{"formula": "Ag-Zn-Ga compound Ag2ZnGa", "sg": "Fm-3m", "xc": "r2SCAN", "plasma frequency [eV]": 8.05, "rms Fermi velocity [×10⁵ m/s]": 14.4, "resistivity times mean free path [×10⁻¹⁶ Ω m²]": 11.3}
{"formula": "Sc-Nb-Cr compound ScNbCr4", "sg": "F-43m", "xc": "r2SCAN", "field gradient Vzz (Sc) [×10²¹ V/m²]": 0.44, "field gradient's asymmetry (Sc)": 0.17, "quadrupole coupling size (Sc) [MHz]": 2.33, "highest NQR line (Sc) [MHz]": 0.498, "field gradient Vzz (Nb) [×10²¹ V/m²]": -2.52, "field gradient's asymmetry (Nb)": 0.48}